Calculated properties

ZrO2 (zirconium oxide) (No. 29), polar orthorhombic, shortest axis b and longest a, shear system (110)[001], other five stress components relaxed by DFT-r2SCAN -> distance between the Zr-O neighbours that the load stretches most (at 7.9% shear strain) 2.462 Å